Q: What does DFT (r2SCAN) give for Fe7OsPt8 (I4/mmm)?
A: The magnetic anisotropy field μ₀H_K calculated self-consistently with r²SCAN is 22.8 T, the magnetic hardness parameter κ (self-consistent r2SCAN) is 2.95, the upper bound on the magnetic energy product calculated self-consistently with r²SCAN is 343 kJ/m³ and the magnetization μ_0M (r2SCAN) is 1.31 T.